Computed values

[PBEsol + Landauer transport] O at the Σ3 (112)[1-10] symmetric tilt grain boundary in fcc Al, interstitial, 2.56 solute atoms per nm² (remark: the same calculation in r2SCAN missed its lab check on pure metals' clean boundaries; may not be converged): Δγ_GB (specific resistance change from the clean GB) = 0.135 fΩ m², RA product = 0.431 fΩ m², mean probability of electron backscattering at the interface = 39.2 %, G/A (Landauer) = 0.9095 ×10¹⁵ S/m²
[LAK + Landauer transport] Ag impurity at the fcc Rh Σ9 (221)[11̄0] symmetric tilt GB, substituted for Rh, areal solute concentration 2.31 atoms/nm² (remark: the same calculation in r2SCAN missed its lab check on pure metals' clean boundaries; may not be converged): Δγ_GB (specific resistance change from the clean GB) = 0.057 fΩ m², RA product = 0.453 fΩ m², mean probability of electron backscattering at the interface = 50.8 %, G/A (Landauer) = 1.120 ×10¹⁵ S/m²
[r2SCAN + Landauer transport] fluorine at a Σ7 (321)[1̄11] symmetrical tilt grain boundary in face-centered cubic iridium, substituted for Ir, areal solute concentration 1.21 atoms/nm² (remark: this method missed its lab check on pure metals' clean boundaries; may not be converged): Δγ_GB (specific resistance change from the clean GB) = 0.014 fΩ m², RA product = 0.769 fΩ m², mean probability of electron backscattering at the interface = 60.6 %, G/A (Landauer) = 0.7887 ×10¹⁵ S/m²
[PBEsol + Landauer transport] Ta substituting for Al at the Σ9 (221)[1-10] symmetric tilt grain boundary in CsCl-type NiAl, 1.35 solute atoms per nm² (remark: the same calculation in r2SCAN missed its lab check on pure metals' clean boundaries; a lower structure may exist; may not be converged): Δγ_GB (specific resistance change from the clean GB) = 0.050 fΩ m², RA product = 1.11 fΩ m², mean probability of electron backscattering at the interface = 54.2 %, G/A (Landauer) = 0.4870 ×10¹⁵ S/m²
[r2SCAN + Landauer transport] Mg at the Σ9 (114)[11̄0] symmetric tilt boundary in body-centred cubic W, substituted for W, areal solute concentration 1.17 atoms/nm² (remark: this method missed its lab check on pure metals' clean boundaries; may not be converged): Δγ_GB (specific resistance change from the clean GB) = 0.060 fΩ m², RA product = 1.38 fΩ m², mean probability of electron backscattering at the interface = 54.5 %, G/A (Landauer) = 0.3953 ×10¹⁵ S/m²
[LAK + Landauer transport] Mg in the core of the Σ13 (431)[1̄11] STGB in FCC Cu, substituted for Cu, areal solute concentration 3.07 atoms/nm² (remark: the same calculation in r2SCAN missed its lab check on pure metals' clean boundaries; may not be converged): Δγ_GB (specific resistance change from the clean GB) = -0.001 fΩ m², RA product = 0.146 fΩ m², mean probability of electron backscattering at the interface = 14.4 %, G/A (Landauer) = 0.9881 ×10¹⁵ S/m²
[PBEsol + Landauer transport] asymmetric Σ75 boundary between bcc Mo grains with (3 4̄ 0) and (2 1̄1 10) boundary planes, misorientation 52.2°, with an interstitial S atom, MLIP stability rank 67/93 (rank 1 most stable), solute coverage 0.67 atoms/nm² (remark: the same calculation in r2SCAN missed its lab check on pure metals' clean boundaries): Δγ_GB (specific resistance change from the clean GB) = 0.044 fΩ m², RA product = 0.950 fΩ m², 1 − T̄ for electrons incident from the (3 4̄ 0) grain (T̄ = mean transmission probability) = 53.9 %, 1 − T̄ for electrons incident from the (2 1̄1 10) grain (T̄ = mean transmission probability) = 53.3 %, G/A (Landauer) = 0.5641 ×10¹⁵ S/m²
[LAK + Landauer transport] Ni segregated to the (213̄1) twin boundary in hexagonal close-packed Ru, substituted for Ru, areal solute concentration 3.21 atoms/nm² (remark: the same calculation in r2SCAN missed its lab check on pure metals' clean boundaries; may not be converged): Δγ_GB (specific resistance change from the clean GB) = 0.039 fΩ m², RA product = 0.817 fΩ m², mean probability of electron backscattering at the interface = 55.3 %, G/A (Landauer) = 0.6772 ×10¹⁵ S/m²
[r2SCAN + Landauer transport] Co substituting for Al at the Σ5 (310)[001] symmetric tilt grain boundary in θ-CuAl2, 2.2 solutes per nm² of boundary (remark: this method missed its lab check on pure metals' clean boundaries; may include another fault beside the boundary; may not be converged): Δγ_GB (specific resistance change from the clean GB) = 0.223 fΩ m², RA product = 0.725 fΩ m², mean probability of electron backscattering at the interface = 40.1 %, G/A (Landauer) = 0.5533 ×10¹⁵ S/m²